DD-r²SCAN predicts that Hf-site Hg (Hg_Hf) in m-hafnium oxide (net spin 1 μB at charge -1 and 0 μB at charge -2) (remark: the host also self-traps holes; such barriers missed their lab check, and real ones can be far lower) has a classical thermal barrier for hole capture from the 1D configuration-coordinate model, starting charge state -2 of 0.59 eV and an activation barrier for capture of a hole at charge -2, Marcus model of 0.22 eV.